Calculated properties

Compound, System, Functional, Remark, Result
a-InGaZnO₄ obtained at a quenching rate of 3 K ps⁻¹, "Ga atom (bonded to 5 O; 2.63 Å from the defect) at interstitial H (charge -1; as a hydroxyl; nearest metals Ga at 2.4 Å, Ga at 2.5 Å, Zn at 2.5 Å, Ga at 2.6 Å and In at 2.7 Å)", r2SCAN, "such values missed their lab check; a learned potential made the glass; metals trap two of the electrons, and in HSE06 such forms are almost never as stable as charge +1; includes a lasting rearrangement of the glass", ⁷¹Ga NMR quadrupolar coupling parameter C_Q -8.3 MHz; electric field gradient asymmetry parameter 0.76
bare Ru(0001), "surface Ru atom (bonded to 9 Ru, and to O of the adsorbate; level with the adsorbate-free surface's top heavy atom; one of 2 alike) beside intact adsorbed CF3COOH, coverage 0.99 per nm²", r2SCAN+rVV10, -, minimum Ru–Ru bond length 2.58 Å; d_max(Ru–Ru) 2.75 Å; Ru–O(ads) bond length 2.20 Å
"bare α-quartz SiO2(0001), closed by siloxane bridges", "band of the Hf-Cl stretch of Cl bonded to Hf (one mode per cell) at the reacting site after the step HfCl4 → HfCl3* + Cl*, 1.4 nm² cell", PBEsol, "not checked against measurements; the product may have lower forms; rough, from few k-points", IR intensity per cell summed over both in-plane directions 28 km/mol
hydroxylated m-HfO₂(1̄11) slab with 2.3 singly coordinated and 2.3 bridge-bonded OH groups per nm² of surface, "Cl atom (in Cl3Zr; bonded to Zr) of reacted ZrCl4 (split into Cl3Zr (on Hf and O) and Cl (on Hf)), coverage 0.76 per nm²", r2SCAN ΔSCF on r2SCAN+rVV10 geometries, "its lab check passed, but had no case like this; other products may be lower", BE(Cl 2p3/2) relative to E_vac of the surface prior to adsorption (single-line experimental calibration) 203.32 eV
Si(100)-(2×1)-H with singly H-terminated dimer atoms, "reaction Si-H* + Si(nPr)(OMe)3 → Si-Si(nPr)(OMe)2* + MeOH (ligand exchange on a hydrogen-ended surface), 1.18 nm² cell", r2SCAN+rVV10, -, interatomic distance of the newly created Si-Si bond in the reaction product 2.36 Å